[r²SCAN] CuCrHfS4 [Cm]: calculated bandgap energy = 0.98 eV
[HSE06] Sr4SnTe5 [I4]: calculated bandgap energy = 2.17 eV
[r2SCAN+rVV10] TlPuBr6 [R-3]: calculated bandgap energy = 0.90 eV
[HSE06] La3EuHf4O14 [R-3m]: calculated bandgap energy = 2.94 eV
[HSE06] Cu2NiGeO4 [P2/m]: calculated bandgap energy = 2.31 eV
[GW (G₀W₀@r2SCAN)] α-BiTaO4: calculated bandgap energy = 4.62 eV; vs measured: BiTaO4 (phase not stated): band gap 2.6 eV
[HSE06] Sr8Ni3N8 [C2/m]: calculated bandgap energy = 1.38 eV
[HSE06] Ag2HgBr3Cl [Cm]: calculated bandgap energy = 1.93 eV
[HSE06] Pb2ScUS6 [P2_1/c]: calculated bandgap energy = 1.90 eV
[HSE06] Tl3InO3 [P21/m]: calculated bandgap energy = 1.45 eV
[HSE06] ordered Ba0.5Sr0.5MgSi [P4mm]: calculated bandgap energy = 0.00 eV
[r²SCAN] MgZn2-type CrBe2: calculated bandgap energy = 0.77 eV